r²SCAN predicts that the (100) surface of Pt4Pd3 (Immm) (4.1 Å film) has a work function of 4.99 eV.

r2SCAN+SOC predicts that Ca2BiS (11-20) (R-3m, No. 166) (slab thickness = 6.0 Å) has a work function of 3.10 eV.

r²SCAN gives HfMo2Ga2 (101) (P4/mbm, No. 127) (slab thickness = 10.6 Å) a work function of 3.75 eV.

GGA-PBEsol predicts that a (001) film of ZrTiSi (about 7 Å thick (on the ordered crystal's own axes), with Nb for the outermost Zr) has a work function of 4.10 eV.

HSE predicts that the (10-10) surface of BaY3Ru (P63/mmc) (13.4 Å film) has a work function of 2.66 eV.

GGA-PBEsol gives TlInSe (100) (C2/m, No. 12) (slab thickness = 10.8 Å) a work function of 3.62 eV.

r²SCAN gives Au4InSn2 (010) (Pbam, No. 55) (slab thickness = 15.6 Å) a work function of 4.41 eV.

GGA-PBEsol predicts that the (100) surface of EuGa4 (I4/mmm) (8.6 Å film) has a work function of 4.02 eV.

r²SCAN predicts that a (110) film of PtPdCu2 (roughly 8 angstroms thick) has a work function of 5.21 eV.

HISS predicts that Mg3Y2Co2 (100) (Cmmm, No. 65) (slab thickness = 3.7 Å) (remark: doubtful) has a work function of 3.21 eV.

GGA-PBEsol gives a (10-10) film of MgZn2O3 (around 10 Å thick, {211} surface in the parent cubic setting) (remark: doubtful) a work function of 5.22 eV.

r²SCAN predicts that Ta8W (100) (I4/mmm, No. 139) (slab thickness = 14.7 Å) has a work function of 3.81 eV.